Calculated properties

crystal  system  method  theoretical minimum direct band gap [eV]  hole effective mass (harmonic mean over directions) [mₑ]
thiourea (CH4N2S) phase VI  3 GPa  HISS  4.764  1.448